Computed values

Task: estimate the DFT-PBE result for the neutral V_S defect (site 3 of 3) in TiSn3S7Te [#160] (supercell of 24 atoms).
Answer: mean outward shift of the defect site's first shell of neighbours 0.205 Å and largest shift of a host atom 0.207 Å

Q: What does PBE+D3(BJ) give for the neutral V_Se defect (site 3 of 4) in ordered W0.25Mo0.75Se2 [#187] (supercell of 36 atoms)?
A: The mean outward shift of the defect site's first shell of neighbours is -0.021 Å and the largest shift of a host atom is 0.052 Å.